DFT results

r2SCAN+rVV10 gives the band of the rock of CH2 bonded to C and N (mixed with the rock of CH3 bonded to C; the lower in wavenumber of 2 such; 2 modes per cell) at the reacting site before the step O-H* + (O)2Hf(NEtMe)2* → (O)3Hf(NEtMe)* + HNEtMe (earlier: Hf(NEtMe)4 binds at O-H and loses NEtMe as HNEtMe, then the grafted group loses NEtMe as HNEtMe to another O-H) on a-SiO2 (4.1 OH/nm²) (1.5 nm² cell) (remark: one small patch, and a learned potential made the glass) a portion of the band attributable to the stated motion of 45 %.